monolayer tin disulfide stacked on monolayer zirconium nitride bromide was studied in r2SCAN+rVV10 with HSE06 band edges, where its electron barrier from ZrNBr into SnS2 equals -0.505 eV.
a film of orthorhombic Na2PtO2(001) on rhombohedral Bi2GeTe4(0001) was studied in r2SCAN+rVV10 with HSE06 band edges, where its hole barrier from Na2PtO2 into Bi2GeTe4 equals 0.202 eV and its electron barrier from Bi2GeTe4 into Na2PtO2 equals 3.05 eV.
Within r2SCAN+rVV10, R-3m Bi4Te3(10-11) on Fm-3m AgBr(100) is found to have a work per unit area to separate the interface into two free surfaces of 0.393 J/m2, a shortest interfacial contact distance of 2.74 angstrom and a dipole potential step across the interface of -0.709 eV.
a film of rhodium(111) on calcium oxide (001) was studied in r2SCAN+rVV10 with HSE06 band edges, where its electron injection barrier equals 2.78 eV.
Within r2SCAN+rVV10, Fd-3m C(111) on F-43m InP(111)A, fit 4 is found to have a shortest interfacial contact distance of 1.88 angstrom and a dipole potential step across the interface of -0.445 eV.
a film of orthorhombic antimony trisulfide (100) on tetragonal barium orthoplumbate (110) was studied in r2SCAN+rVV10 with HSE06 band edges, where its hole barrier from Sb2S3 into Ba2PbO4 equals 1.03 eV and its electron barrier from Ba2PbO4 into Sb2S3 equals 0.401 eV.
Within r2SCAN+rVV10 with HSE06 band edges, a film of rhombohedral RbNdSe2(10-14) on hexagonal BaAgSb(11-20) (remark: 4f levels left out) is found to have a hole barrier from RbNdSe2 into BaAgSb of -2.05 eV and an electron barrier from BaAgSb into RbNdSe2 of 0.108 eV.
Within HSE06 with r2SCAN's spin-orbit shift, monolayer Mo0.25W0.75Te2 stacked on monolayer tin diselenide (remark: unreliable, as it has next to no gap) is found to have a calculated band gap E_g of SnSe2 of 1.45 eV and a calculated band gap E_g of Mo0.25W0.75Te2 of 1.22 eV.